{"compound": "Ru3Pt2Ni(010) surface", "space_group": "No. 8", "system": "6.8 Å slab", "method": "r²SCAN", "N(E) within ~0.2 eV of E_F [states/eV per atom]": 1.063, "near-E_F spin polarization [%]": -0.27, "largest local magnetic moment (spin contribution) [μ_B]": 1.551}
{"compound": "Y2Cu6Al", "space_group": "No. 164", "method": "r2SCAN+SOC", "N(E) within ~0.2 eV of E_F [states/eV per atom]": 0.456}
{"compound": "Nb3WMo6(100) surface", "space_group": "No. 11", "system": "15.0 Å slab", "method": "HSE03", "N(E) within ~0.2 eV of E_F [states/eV per atom]": 0.562}
{"compound": "Mn4FeNi5", "space_group": "No. 12", "method": "PBEsol", "N(E) within ~0.2 eV of E_F [states/eV per atom]": 1.005, "near-E_F spin polarization [%]": -66.46, "largest local magnetic moment (spin contribution) [μ_B]": 3.389}
{"compound": "Pd5Au(010) surface", "space_group": "No. 12", "system": "4.1 Å slab", "method": "r²SCAN", "remark": "doubtful", "N(E) within ~0.2 eV of E_F [states/eV per atom]": 2.034}
{"compound": "FeCo2(110) surface", "space_group": "No. 12", "system": "3.4 Å slab", "method": "HSE06", "N(E) within ~0.2 eV of E_F [states/eV per atom]": 0.155, "near-E_F spin polarization [%]": 67.36, "largest local magnetic moment (spin contribution) [μ_B]": 3.255}
{"compound": "RhPdZnAl(110) surface", "space_group": "No. 99", "system": "10.7 Å slab", "method": "BLYP", "N(E) within ~0.2 eV of E_F [states/eV per atom]": 0.331}
{"compound": "NiGe(10-10) surface", "space_group": "No. 191", "system": "10.0 Å slab", "method": "WC", "N(E) within ~0.2 eV of E_F [states/eV per atom]": 0.681}
{"compound": "Ni2Si(010) surface", "space_group": "No. 59", "system": "7.5 Å slab", "method": "r2SCAN+rVV10", "N(E) within ~0.2 eV of E_F [states/eV per atom]": 0.611}
{"compound": "Ta3B2", "system": "thin (101)-oriented layer, thickness of about 9 Å, with substitution of the outermost Ta by V", "method": "HISS", "N(E) within ~0.2 eV of E_F [states/eV per atom]": 0.284}
{"compound": "ErV2Ga4", "space_group": "I4/mmm", "method": "r²SCAN", "N(E) within ~0.2 eV of E_F [states/eV per atom]": 0.794, "near-E_F spin polarization [%]": -43.30, "largest local magnetic moment (spin contribution) [μ_B]": 2.882}
{"compound": "La2AgIn3(11-20) surface", "space_group": "No. 156", "system": "7.3 Å slab", "method": "r²SCAN", "N(E) within ~0.2 eV of E_F [states/eV per atom]": 0.869}
{"compound": "TiW2NbO8(010) surface", "space_group": "No. 35", "system": "10.3 Å slab", "method": "HSE06", "N(E) within ~0.2 eV of E_F [states/eV per atom]": 0.305}
{"compound": "HfTiN2(11-20) surface", "space_group": "No. 166", "system": "7.7 Å slab", "method": "PBEsol", "N(E) within ~0.2 eV of E_F [states/eV per atom]": 0.539}
{"compound": "PtAu3(11-20) surface", "space_group": "No. 166", "system": "7.1 Å slab", "method": "r2SCAN+SOC", "remark": "doubtful", "N(E) within ~0.2 eV of E_F [states/eV per atom]": 0.501}
{"compound": "TbPd2Sn", "system": "thin (110)-oriented layer, thickness of about 10 Å, with substitution of the outermost Sn by Pb", "method": "PBEsol", "N(E) within ~0.2 eV of E_F [states/eV per atom]": 2.386, "near-E_F spin polarization [%]": -71.96, "largest local magnetic moment (spin contribution) [μ_B]": 5.879}